DFT results

crystal; space group; system; method; result
rhombohedral InGa6Sb7; R3, rhombohedral; -; r2SCAN; hole mass (harmonic mean over directions) 0.049 m_e
hexagonal radium oxide (RaO); P63mc, hexagonal; -; PBEsol; "density 7.284 g/cm³; mean distance to the nearest neighbour 2.630 Å; lattice constant a 4.446 Å; lattice constant c 6.445 Å; shortest distance from Ra to another atom 2.630 Å"
orthorhombic Ir5Ni; Cmmm, orthorhombic; at the lattice parameters of Co5Ni; HSEsol; calculated band gap 0.00 eV
orthorhombic indium antimonate (InSbO4); Cmmm, orthorhombic; -; SG4; volume 12.4 Å³ per atom
L12 VPt3; -; +3% equibiaxial strain in (001), other strain components zero; PBEsol+DMFT; "largest lasting moment of a d shell in the paramagnet 1.426 μB; largest instantaneous moment of a d shell 2.254 μB; mass enhancement of the quasiparticles 2.163"
tetragonal W5Ta; P4/mmm, tetragonal; +2% (001) biaxial strain; r2SCAN; "lattice constant a 3.251 Å; lattice constant c 9.449 Å; density 18.30 g/cm³; mean distance to the nearest neighbour 2.777 Å; shortest distance from Ta to its first shell of neighbours 2.811 Å; longest distance from Ta to its first shell of neighbours 2.811 Å"
trigonal Ti2SnSe6; P-31m, trigonal; at a pressure of 0.5 GPa; TPSS; density of states within about 0.2 eV of the Fermi level 0.317 states/eV per atom
monoclinic Rh4Ni3; Cm, monoclinic; -; PBEsol; volume 12.3 Å³ per atom
ZrSi2; P6222; -; WC; density of states within about 0.2 eV of the Fermi level 0.460 states/eV per atom
AuAgNi6In4; P3m1; -; r2SCAN; density of states within about 0.4 eV of the Fermi level 0.558 states/eV per atom
hexagonal Mg2ZnBN3; P63/mmc, hexagonal; -2.25% (0001) biaxial strain; LDA; electron effective mass 0.25 electron masses
monoclinic Zr2TiMoN4; P2/m, monoclinic; +3% (100) biaxial strain; r2SCAN; "lattice constant a 5.251 Å; lattice constant b 3.255 Å; lattice constant c 5.671 Å; density 7.010 g/cm³; mean distance to the nearest neighbour 2.215 Å; shortest distance from Ti to its first shell of neighbours 2.179 Å"